Calculated properties

Compound & Symmetry & Case & Method & Remark & Result \\
\hline
monoclinic HfO$_2$ & P2$_1$/c & $\mathrm{Ba_{Hf}}$–$\mathrm{H_{i}}$ pair, q = -1 & r2SCAN & such values missed their lab check, which had only other elements & Hf 4f E$_B$(defective) − E$_B$(pristine) in the initial-state picture for an atom 2.6 Å from the defect centre -0.19 eV; Hf 4f E$_B$(defective) − E$_B$(pristine) in the initial-state picture for an atom 2.9 Å from the defect centre 0.01 eV; Hf 4f E$_B$(defective) − E$_B$(pristine) in the initial-state picture for an atom 3.2 Å from the defect centre -0.25 eV; Hf 4f E$_B$(defective) − E$_B$(pristine) in the initial-state picture for an atom 4.1 Å from the defect centre -0.22 eV \\
tetragonal HfSiO$_4$ & I4$_1$/amd & $\mathrm{B_{Si}}$–$\mathrm{V_{O}}$ pair, q = +1 & r2SCAN & such values missed their lab check, which had only other elements; the frozen core may make Hf's shifts 10 to 20% too large & Hf 4f E$_B$(defective) − E$_B$(pristine) in the initial-state picture for an atom 2.7 Å from the defect centre 0.46 eV; Hf 4f E$_B$(defective) − E$_B$(pristine) in the initial-state picture for an atom 3.3 Å from the defect centre 0.60 eV; Hf 4f E$_B$(defective) − E$_B$(pristine) in the initial-state picture for an atom 3.4 Å from the defect centre 0.11 eV; Hf 4f E$_B$(defective) − E$_B$(pristine) in the initial-state picture for an atom 3.8 Å from the defect centre 0.56 eV \\